Calculated properties

LAK gives Ge2BiSbTe5 (P1) (P1 order with 67% unlike pairs) (remark: doubtful: it includes the strain energy of another functional's geometry) an energy relative to the Cm ordering of 3.378 meV atom⁻¹.